{"formula": "monoclinic C4H8Cl2CoO2", "sg": "C2/c, no. 15", "xc": "r²SCAN+rVV10 and HSE06", "εs": 4.0}
{"formula": "monoclinic CeF7Zr", "sg": "P21, no. 4", "xc": "r²SCAN+U and HSE06", "εs": 8.5}
{"formula": "monoclinic Na2O7Sb4", "sg": "C2/c, no. 15", "xc": "r2SCAN meta-GGA", "εs": 14.8}
{"formula": "CdSb2", "sg": "I4122", "xc": "r²SCAN and r²SCAN+rVV10", "εs": 26.5}
{"formula": "monoclinic Al2MgSe2Te2", "sg": "C2, no. 5", "xc": "r²SCAN and r²SCAN+rVV10", "εs": 8.1}
{"formula": "triclinic K2O15Si6Ti", "sg": "P-1, no. 2", "xc": "r2SCAN meta-GGA", "εs": 7.9}
{"formula": "monoclinic Ca2MgMnSe4", "sg": "P2/m, no. 10", "xc": "r²SCAN and PBEsol+U", "εs": 16.0}
{"formula": "La2MoO6", "sg": "P21/c", "xc": "r2SCAN meta-GGA", "εs": 26.8}